Simulation summary

| Formula | System | Method | Remark | Result |
|---|---|---|---|---|
| a-In-Zn-O (cation ratio In:Zn = 1:2) | nearest metal to an H on metal at an O vacancy holding one H (charge -1; with two electrons trapped on metals) | LAK ΔSCF on r2SCAN geometries | not checked against measurements; a learned potential made the glass; most sites may ionize in a larger cell; some sites include a lasting rearrangement of the glass; most sites are probably less stable than at charge +1 | 1-sigma scatter of the Zn 2p core-electron binding energy shift (ΔCEBE) across 23 sites where the atom concerned is zinc 0.19 eV |
| a-Ga-Zn-O (cation ratio Ga:Zn = 1:2) | metal atom (of those within 4 Å) whose 1s level changes most at an O vacancy (charge +2) | LAK ΔSCF on r2SCAN geometries | not checked against measurements; a learned potential made the glass; most sites include a lasting rearrangement of the glass | 1-sigma scatter of the Zn 2p core-electron binding energy shift (ΔCEBE) across 25 sites where the atom concerned is zinc 0.46 eV |
| amorphous In-Ga-Zn-O (In:Ga:Zn = 1:3:2) | nearest metal to an H on metal at interstitial H (charge -1) | LAK ΔSCF on r2SCAN geometries | not checked against measurements; a learned potential made the glass; some sites aren't minima in HSE06; some sites include a lasting rearrangement of the glass; most sites probably have a lower form | 1-sigma scatter of the Zn 2p core-electron binding energy shift (ΔCEBE) across 14 sites where the atom concerned is zinc 0.23 eV |
| amorphous In-Ga-Zn oxide (In:Ga:Zn = 2:1:2) | metal with a share of the trapped electrons at an O vacancy holding one H (charge -1; with two electrons trapped on metals) | HSE06 ΔSCF on r2SCAN geometries | not checked against measurements; a learned potential made the glass; most sites may ionize in a larger cell; some sites include a lasting rearrangement of the glass; most sites are probably less stable than at charge +1 | 1-sigma scatter of the Zn 2p core-electron binding energy shift (ΔCEBE) across 5 sites where the atom concerned is zinc 0.41 eV |